Within HSE06 hybrid DFT, the hydrogen interstitial (H<sub>i</sub>) in orthorhombic Ba<sub>2</sub>TiS<sub>4</sub> (Pnma) is found to have a (+/-) CTL above the VBM of 2.01 eV and a (+/-) CTL below the CBM of 0.94 eV. H vacancy in Ba(ClO3)2·H2O (C2/c) (in equilibrium with the phases into which the crystal would decompose) was studied in r²SCAN with HSE06 band edges, where its formation energy at the VBM for charge state +1 equals 0.21 eV, its formation energy at the VBM for charge state 0 equals 1.56 eV and its formation energy at the VBM for charge state -1 equals 4.58 eV. Within r2SCAN meta-GGA, the (100) surface of Nb6Ni16Si7 (Fm-3m) (ending in Nb4Si3 over 4 Ni) is found to have an electron work function of 4.20 eV. A tin vacancy (V<sub>Sn</sub>) in monoclinic TiSn<sub>9</sub>O<sub>20</sub> (C2/m) (on the 4i (0.4, 0, 0.9) site) was studied in HSE06 hybrid DFT, where its (+/0) CTL above the VBM equals 1.04 eV, its donor ionization energy (+/0) equals 2.23 eV, its acceptor ionization energy (0/-) equals 1.51 eV, its (0/-) CTL below the CBM equals 1.76 eV, its (-/3-) CTL above the VBM equals 1.95 eV and its (-/3-) CTL below the CBM equals 1.32 eV.